tetragonal AlPt2Cr (P4/mmm), neutral chromium vacancy (VCr), calculated in a cell of 32 atoms by DFT-r2SCAN → mean outward shift of the defect site's first shell of neighbours -0.047 Å, largest shift of a host atom 0.083 Å
tetragonal CuSrSi3 (I4mm), neutral copper vacancy (VCu), calculated in a cell of 25 atoms by DFT-r2SCAN → mean outward shift of the defect site's first shell of neighbours -0.024 Å, largest shift of a host atom 0.198 Å
BaAg2F8 (I422), neutral Ag vacancy, 33-atom cell by DFT-r2SCAN → mean outward shift of the defect site's first shell of neighbours -0.402 Å, largest shift of a host atom 0.444 Å
TiNbCo4Al2 (P-4m2), neutral Al-on-Ti antisite, 32-atom cell by DFT-r2SCAN → mean outward shift of the defect site's first shell of neighbours -0.008 Å, largest shift of a host atom 0.044 Å